First-principles data

Ag5Cu2 in I4/mmm, Mg dopant on an Ag site (Mg_Ag) (site 3 of 3), 1 in 25 by optPBE-vdW -> DOS within ~0.4 eV of E_F 0.281 states/eV per atom
211 MAX phase AlCNb2, Sn dopant on an Al site (Sn_Al), 25% Sn by DFT (r2SCAN) -> DOS within ~0.4 eV of E_F 0.402 states/eV per atom
CoMnSi2 in P4/mmm, neutral antisite Co on the Mn sublattice (Co_Mn), 32-atom cell by DFT (r2SCAN) -> DOS within ~0.4 eV of E_F 0.363 states/eV per atom
NbS6Se4Sn4 in P3m1, Te dopant on a Se site (Te_Se) (site 3 of 4), 1 in 12 by HISS (remark: doubtful: the cells may differ in a second way, such as a distortion that only some of them made, so their differences needn't come from the stated change) -> DOS within ~0.4 eV of E_F 0.122 states/eV per atom